bond-order (force field) predicts that Cd2TeSe [P-4m2] has a ΔE_mix vs. F-43m CdTe and F-43m CdSe of 8.488 meV atom⁻¹.